Computed values

Q: What does r2SCAN+D3(BJ) give for Sb on the Se site (site 4 of 7) in HfSn$_3$SSe$_7$ (space group No. 156) (1 in 21) (remark: doubtful: the moment doesn't fit the electron count, so bands are partly filled on this k-mesh)?
A: The net magnetic moment of the simulation cell (spin only) is 0.750 Bohr magnetons and the largest local spin magnetic moment μ$_{spin}$ is 0.124 Bohr magnetons.

Task: estimate the BLYP result for a neutral missing Zr atom in ZrNiGe$_2$ (space group No. 129) (32-atom cell).
Answer: D(E) averaged from about 0.4 eV below to about 0.4 eV above E$_F$ 0.622 states/eV per atom

Task: estimate the PET-OMat-S (machine-learned potential) result for neutral Co on the Pd site (next to 10 Co and 2 Pd) in Co$_5$Pd$_3$ (space group No. 139) (32-atom cell, Pd-rich).
Answer: E$_f$ -0.15 eV

Q: What does r2SCAN+D3(BJ) give for Ca$_4$AuSnN$_2$(110) surface (space group No. 38) (5.7 Å film)?
A: The computed energy gap is 0.31 eV.

Task: estimate the r²SCAN result for Sc$_2$SbSe(100) surface (space group No. 62) (16.9 Å film).
Answer: work function Φ 4.19 eV

Q: What does r2SCAN+D3(BJ)-ATM give for alpha-La$_2$W$_2$O$_9$?
A: The E$_{form}$ is -3.05 eV/atom.
When La2W2O9 (P-1) is measured, the formation enthalpy is -3707 kJ/mol.

Task: estimate the PBEsol result for GdCo$_9$Si$_2$ (space group No. 141).
Answer: incompressibility 199 GPa

Q: What does HSE06 give for Heusler TiPd$_2$In?
A: The D(E) averaged from about 0.2 eV below to about 0.2 eV above E$_F$ is 0.651 states/eV per atom and the ⟨v$_F$⟩ is 4.133 10⁵ m/s.

Q: What does r2SCAN+D3(BJ)-ATM give for ordered RbMg$_{0.5}$Cd$_{0.5}$F$_3$(110) surface (space group No. 225) (9.0 Å film)?
A: The EA is 3.92 eV.

Q: What does HSE06@PBE give for a 2D sheet of In$_3$Ga$_3$Se$_4$Te$_2$ (space group No. 8) (1 layer)?
A: The computed lowest direct band-gap energy E$_{dir}$ is 2.006 eV.

Q: What does LDA give for Cs on the Fr site (next to 3 Cl and 3 H) in Fr$_3$HCl$_2$ (space group No. 164) (1 in 12) (remark: doubtful: it includes the strain energy of another functional's geometry)?
A: The energy of substitution is -0.19 eV.

Task: estimate the SevenNet-0+D3(BJ) (machine-learned potential) result for Lu substituting for Sc (14-fold site) in Sc2Pd (space group Fd-3m) (1 in 16).
Answer: energy of substitution 0.11 eV